With r²SCAN, we obtain for a Zn atom (bonded to 4 O; 3.67 Å from the defect) at interstitial H (charge -1; as H on metal; nearest metals Ga at 1.7 Å, Zn at 1.9 Å, Ga at 2.4 Å, Ga at 2.6 Å and Ga at 3.2 Å) in a-InGaZnO4 model prepared by cooling at 3 K/ps (remark: such values missed their lab check; a learned potential made the glass; usually not the lowest form at this charge) a ⁶⁷Zn NQCC (C_Q) of 24.5 MHz and an EFG tensor asymmetry of 0.72.

Calculations on a Zn atom (bonded to 4 O; 3.24 Å from the defect) at an O vacancy holding one H (charge -1; as H on metal; the missing O was bonded to 1 Ga and 3 Zn; nearest metals Ga at 1.5 Å, Zn at 1.7 Å, Zn at 1.8 Å, Zn at 2.0 Å and Ga at 3.3 Å) in a-GaZnO (Ga:Zn = 1:1) with HSE06 on r2SCAN geometries (remark: such values missed their lab check; a learned potential made the glass; metals trap two of the electrons, and in HSE06 such forms are almost never as stable as charge +1) yield a ⁶⁷Zn NQCC (C_Q) of -32.7 MHz.

Calculations on a Zn atom (bonded to 4 O; 2.47 Å from the defect) at interstitial H (charge +1; as a hydroxyl; nearest metals Zn at 2.3 Å, Zn at 2.4 Å, Zn at 2.5 Å, Zn at 2.6 Å and In at 2.7 Å) in amorphous InGaZnO_x (In/Ga/Zn molar ratio 1/1/4) with r²SCAN (remark: such values missed their lab check; a learned potential made the glass) yield a ⁶⁷Zn NQCC (C_Q) of -17.8 MHz and an EFG tensor asymmetry of 0.77.